Simulation summary

Compound  Space group  Theory  Volume [Å3/atom]
monoclinic Zr-Pd-Ga compound ZrPd8Ga2  C2/m  r²SCAN  15.3